{"formula": "Al4CuRu", "sg": "I422, no. 97", "case": "(100) slab, 11.9 Å film", "xc": "r2SCAN", "work function [eV]": 4.27}
{"formula": "Al2InScO6", "sg": "R3, no. 146", "xc": "SevenNet-l3i5+D3(BJ) (machine-learned potential)", "volume [Å³ per atom]": 10.1}